ScNbO$_4$ (scandium niobate) (space group No. 30), $\mathrm{Sb_{Nb}}$, 1-in-8 replacement / vdW-DF-cx (remark: doubtful: it includes the strain energy of another functional's geometry) / energy of substitution 4.65 eV
W$_2$IrPt (space group No. 123), $\mathrm{B_{i}}^{0}$, 36-atom cell, chemical potentials of the pure elements / HSE06 (remark: doubtful: it includes the strain energy of another functional's geometry) / defect formation energy 0.61 eV